zinc blende AlP
functional: SevenNet-0 (machine-learned potential)
mean atomic volume: 20.8 Å^3/atom

orthorhombic ordered Si0.5Ge0.5O2(010) slab (Cmmm, no. 65), film 9.3 angstroms in thickness
functional: PBEsol
remark: doubtful: it includes the strain energy of another functional's geometry
specific surface energy: 1.20 J/m^2

InGaP2 (P3m1), Zn substituting for Ga (site 1 of 3), 1 in 9
functional: PBEsol
remark: doubtful
net spin magnetic moment per cell: 0.001 μB
largest local magnetic moment (spin contribution): 0.000 μB

monoclinic ordered Sn0.5Si2.5C (Cm, no. 8)
functional: PBEsol
average DOS within approximately ±0.4 eV of the Fermi level: 0.241 states/eV per atom
highest phonon frequency at q = 0 for the cell used in the calculation: 835.8 cm^-1

hexagonal TlYMg(10-10) slab (P-62m, no. 189), film 6.5 angstroms in thickness
functional: MACE-MPA-0 (machine-learned potential)
specific surface energy: 1.00 J/m^2

A15 OsMo3 (Pm-3n, no. 223)
functional: r²SCAN
average DOS within approximately ±0.4 eV of the Fermi level: 0.919 states/eV per atom

NbWS2Se2 (P3m1)
functional: PBE+D3(BJ)
average DOS within approximately ±0.4 eV of the Fermi level: 0.386 states/eV per atom

trigonal ZnHgMgTe3 (P3m1, no. 156)
functional: PBE+D3
electron effective mass m*: 0.05 mₑ

orthorhombic Al2CuNi(100) slab (Imm2, no. 44), film 4.1 angstroms in thickness
functional: PBE
vacuum work function: 4.59 eV

orthorhombic BiSbSn2O7 (Imma, no. 74)
functional: SevenNet-0 (machine-learned potential)
remark: doubtful: the cell and its end members may not have kept one structure
alloy formation enthalpy from the Fd-3m parent compounds Bi2Sn2O7 and Sb2Sn2O7: -4.937 meV/atom

hexagonal WNbSe4 (P-6m2, no. 187)
functional: GFN1-xTB (tight binding)
average DOS within approximately ±0.4 eV of the Fermi level: 0.579 states/eV per atom

monoclinic ordered In0.4Al0.6P (Cm, no. 8), neutral P monovacancy (site 4 of 5), supercell of 30 atoms
functional: PBEsol
avg. 1NN radial relaxation around the defect (+ outward, − inward): -0.296 Å
greatest distance moved by any host atom: 0.415 Å

tetragonal LiInO (P4/mmm, no. 123), ε_biaxial = -1.5%, strain plane (001) in the ordered-cell basis
functional: LAK
average DOS within approximately ±0.4 eV of the Fermi level: 0.126 states/eV per atom

CdHg3S4 (P-43m)
functional: PBEsol
formation energy from the elements: -0.40 eV/atom

rhombohedral Mg2AsBr (R3m, no. 160)
functional: PBEsol
unit-cell parameter a: 4.378 Å
lattice parameter c: 20.50 Å

rhombohedral InScGe2Sb2Te8 (R3m, no. 160)
functional: LDA
remark: doubtful: it includes the strain energy of another functional's geometry
alloy formation enthalpy from the R3m parent compounds ScGeSbTe4 and InGeSbTe4: 4.023 meV/atom